First-principles data

r2SCAN meta-GGA predicts that Cr substituting for Mn in MnNi3S4 in P-43m (1 in 4) has a density of states within about 0.4 eV of the Fermi level of 0.658 states/eV per atom.

DFT (PBEsol) predicts that Fe substituting for Co in CoNi3Al4 in P4/mmm (1 in 8) has a density of states within about 0.4 eV of the Fermi level of 0.515 states/eV per atom, a spin polarisation near the Fermi level of -0.18 %, a net spin moment of the cell of 3.179 μB and a largest spin moment on one atom of 0.495 μB.

optPBE-vdW predicts that ordered Ta1.5Nb1.5W2Mo2 in Cmmm has a density of states within about 0.4 eV of the Fermi level of 0.640 states/eV per atom.

OFR2 predicts that Pt2In3 intermetallic in P-3m1 has a density of states within about 0.4 eV of the Fermi level of 0.239 states/eV per atom.